According to DFT (PBEsol), tetragonal Pt2NiPdSi2 (P-4m2) ((1+1) SL) has an atomic volume of 14.6 Å3/atom.